Simulation summary

According to r²SCAN+rVV10, BuPO3H2 adsorbed on TiN(111), with a full layer of NH in the places of the next N (coverage 0.68 per nm², intact) (remark: not checked against measurements; an idealized termination) has an adsorption energy (negative if bound) of -1.01 eV.
According to optB88-vdW//rev-vdW-DF2, NH3(ads) on NiAl(110) with Al/Ni termination (remark: the same calculation in rev-vdW-DF2 missed its lab check) has an adsorption energy (negative if bound) of -0.88 eV.
According to HSE06-D3//r²SCAN+rVV10, B2H6 adsorption complex on hydroxylated wz-ZnO(10-10) (3.0 terminal OH/nm², 3.0 bridging OH/nm², 3.0 H2O/nm²) (not dissociated, surface concentration 0.75E14 cm-2) (remark: not checked against measurements; at best metastable, as a reacted form is lower in r2SCAN+rVV10) has an adsorption energy (negative if bound) of -0.34 eV.
At the r²SCAN+rVV10 level, HF adsorbed on bare Mo(110) (coverage 0.89 per nm², intact) (remark: this method missed its lab check; at best metastable, as a reacted form is lower in r2SCAN+rVV10) shows an adsorption energy (negative if bound) of -0.41 eV.
At the r²SCAN+rVV10 level, SiH2(NHtBu)2 adsorbed on α-cristobalite SiO2(101) with 4.9 single silanols per nm² (not dissociated, surface concentration 0.61E14 cm-2) (remark: this method missed its lab check) shows an adsorption energy (negative if bound) of -1.14 eV.
According to HSE06-D3//r²SCAN+rVV10, SiH(NMe2)3 adsorbed on hydroxylated monoclinic HfO2(-111), with 2.3 terminal OH, 2.3 bridging OH and 2.3 H2O per nm² (coverage 0.76 per nm², intact) (remark: not checked against measurements) has an adsorption energy (negative if bound) of -1.04 eV.
At the RPBE-D3//r²SCAN+rVV10 level, C2H6 on an unpassivated rutile TiO2(110) surface (not dissociated, surface concentration 0.87E14 cm-2) (remark: depends on the slab's thickness) shows an adsorption energy (negative if bound) of -0.43 eV.
At the RPBE-D3//r²SCAN+rVV10 level, trisilylamine adsorbed on amorphous InGaZnO4 with 6.9 OH per nm² (not dissociated, surface concentration 0.86E14 cm-2) (remark: not checked against measurements; one small patch, and a learned potential made the glass; the surface is metastable, as it has a lower form; at best metastable, as a reacted form is lower in r2SCAN+rVV10) shows an adsorption energy (negative if bound) of -0.63 eV.
At the rev-vdW-DF2 level, SiBr3CH3 adsorbed on Si-terminated C49-TiSi2(021) (axes a < c < b) (remark: this method missed its lab check) shows an adsorption energy (negative if bound) of -0.45 eV and a formation energy (against CH4(g), SiH4(g), HBr(g) and H2(g)) of -2.70 eV.
At the RPBE//rev-vdW-DF2 level, CpH adsorbed on Al-terminated Al3Ti(110) (remark: the same calculation in rev-vdW-DF2 missed its lab check) shows an adsorption energy (negative if bound) of 0.01 eV and a formation energy (against CH4(g) and H2(g)) of 6.51 eV.
According to RPBE-D3//r²SCAN+rVV10, PH3 adsorbed on H-terminated 4H-SiC(0001), with one H on each top Si atom (not dissociated, surface concentration 1.02E14 cm-2) (remark: not checked against measurements) has an adsorption energy (negative if bound) of -0.15 eV.
At the RPBE//rev-vdW-DF2 level, the cyclo[CH2CH2CH2CH2CH2CH2CHCH] ring on Al-terminated CuAl2(001) (θ phase) (remark: the same calculation in rev-vdW-DF2 missed its lab check) shows an adsorption energy (negative if bound) of -0.19 eV and a formation energy (against CH4(g) and H2(g)) of 7.87 eV.
At the rev-vdW-DF2//r²SCAN+rVV10 level, Hf(NEt2)4 adsorbed on Si(100)-(2×1), with one OH and one H on each dimer, and every OH on the same side of the row (not dissociated, surface concentration 0.42E14 cm-2) (remark: not checked against measurements; at best metastable, as a reacted form is lower in r2SCAN+rVV10) shows an adsorption energy (negative if bound) of -0.96 eV.
According to rev-vdW-DF2//r²SCAN+rVV10, SiH2Cl2 adsorbed on β-Si3N4(0001) with 6.0 OH and 6.0 NH per nm² (coverage 0.67 per nm², intact) (remark: not checked against measurements; the surface is metastable, as it has a lower form) has an adsorption energy (negative if bound) of -0.32 eV.
At the r²SCAN+rVV10 level, CH4/(2×2)-O/Ru(0001) with a quarter monolayer of hcp-site O (not dissociated, surface concentration 0.99E14 cm-2) (remark: not checked against measurements) shows an adsorption energy (negative if bound) of -0.37 eV.
At the rev-vdW-DF2//r²SCAN+rVV10 level, tBuCOOH adsorbed on hydroxylated monoclinic ZrO2(-111), with 4.5 bridging OH per nm² (not dissociated, surface concentration 0.75E14 cm-2) (remark: not checked against measurements; at best metastable, as a reacted form is lower in r2SCAN+rVV10) shows an adsorption energy (negative if bound) of -1.31 eV.
At the r²SCAN+rVV10//rev-vdW-DF2 level, 1,3-cyclohexadiene adsorbed on Rh(111) (chd: 1,3-cyclohexadiene) (remark: the same calculation in rev-vdW-DF2 missed its lab check; the slab's lower magnetic state isn't used) shows an adsorption energy (negative if bound) of -2.81 eV and a formation energy (against CH4(g) and H2(g)) of 4.59 eV.
At the r²SCAN+rVV10 level, AlN(0001) with NH2 on three of every four top Al atoms and NH3 on the fourth, with adsorbed SF6 (not dissociated, surface concentration 1.00E14 cm-2) (remark: not checked against measurements; the slab has an unscreened polarization field) shows an adsorption energy (negative if bound) of -0.26 eV.
According to r²SCAN+rVV10//rev-vdW-DF2, Mo((CH3)3CN)2(N(CH3)2)2 adsorbed on Si-terminated tetragonal MoSi2(112) precovered with 15.7 Si per nm² (slab area 1.65 × 10⁻¹⁴ cm² per cell) (remark: the same calculation in rev-vdW-DF2 missed its lab check on clean surfaces; the surface itself rearranges; the layer rearranges into a lower form than its reference; the search may have missed a lower arrangement of the layer; the layer is metastable) has an adsorption energy (negative if bound) of -3.34 eV.
At the rev-vdW-DF2//r²SCAN+rVV10 level, the C2H6/α-Al2O3(0001) adsorption system, bare surface (not dissociated, surface concentration 0.73E14 cm-2) shows an adsorption energy (negative if bound) of -0.42 eV.
At the HSE06-D3//r²SCAN+rVV10 level, Si0.5Ge0.5(100)-(2×1) with H-capped dimers (one H per dimer atom) and adsorbed SiI4 (not dissociated, surface concentration 0.82E14 cm-2) (remark: not checked against measurements; one random arrangement of the alloy) shows an adsorption energy (negative if bound) of -0.80 eV.
According to RPBE//rev-vdW-DF2, TaCl3 adsorbed on the (110) facet of Al3Ta with Al as the terminating layer (remark: the same calculation in rev-vdW-DF2 missed its lab check; may be bound too weakly, as this method favours another spin) has an adsorption energy (negative if bound) of -2.79 eV and a formation energy (against Ta(s), HCl(g) and H2(g)) of -2.98 eV.
According to r²SCAN+rVV10//rev-vdW-DF2, ZrCl4 adsorbed on Si-terminated ZrSi2(021) (axes c < a < b) (remark: the same calculation in rev-vdW-DF2 missed its lab check) has an adsorption energy (negative if bound) of -1.64 eV and a formation energy (against Zr(s), HCl(g) and H2(g)) of -7.47 eV.
At the RPA@PBEsol//r²SCAN+rVV10 level, SiCl4 adsorbed on a free monolayer of WS2 (coverage 0.72 per nm², intact) (remark: not checked against measurements) shows an adsorption energy (negative if bound) of -0.34 eV.
At the HSE06-D3//r²SCAN+rVV10 level, benzaldehyde adsorbed on bare monoclinic WO3(001) (coverage 0.92 per nm², intact) shows an adsorption energy (negative if bound) of -1.23 eV.
According to r²SCAN+rVV10, NH3 adsorbed on GaN(10-10), with one NH2 on each top Ga and one H on each top N (coverage 1.01 per nm², intact) (remark: not checked against measurements) has an adsorption energy (negative if bound) of -0.41 eV.
According to rev-vdW-DF2, NiI2 adsorbed on the (111) facet of NiSi2 with Si as the terminating layer (remark: this method missed its lab check) has an adsorption energy (negative if bound) of -3.58 eV and a formation energy (against Ni(s), HI(g) and H2(g)) of -2.69 eV.
At the rev-vdW-DF2 level, tmeda adsorbed on Ni/Si-terminated NiSi(111) (tmeda: tetramethylethylenediamine) (remark: this method missed its lab check) shows an adsorption energy (negative if bound) of -1.73 eV and a formation energy (against CH4(g), NH3(g) and H2(g)) of 4.02 eV.
According to optB88-vdW//rev-vdW-DF2, SiH3Cl/CoSi2(111) (Si-terminated, Si precoverage 16.1 nm⁻²) (slab area 1.12 × 10⁻¹⁴ cm² per cell) (remark: the same calculation in rev-vdW-DF2 missed its lab check on clean surfaces) has an adsorption energy (negative if bound) of -0.33 eV and a change in adsorption energy from the clean surface (positive if weaker) of 0.03 eV.
According to ωB97M-V//r²SCAN+rVV10, SiH2Cl2 on dimer-reconstructed diamond(100) (2×1) with a single H on each dimer atom (not dissociated, surface concentration 0.99E14 cm-2) (remark: not checked against measurements) has an adsorption energy (negative if bound) of -0.37 eV.
According to r²SCAN+rVV10, Hf(OEt)4 adsorbed on bare W(110) (not dissociated, surface concentration 0.67E14 cm-2) (remark: this method missed its lab check; counts from the monomer, though the vapour can be largely dimers) has an adsorption energy (negative if bound) of -4.02 eV.
At the r²SCAN+rVV10 level, WF6 on an unpassivated rutile SnO2(110) surface (not dissociated, surface concentration 0.78E14 cm-2) (remark: not checked against measurements; partly dissociated, with a bond stretched by over 18%; depends on the slab's thickness) shows an adsorption energy (negative if bound) of -1.67 eV.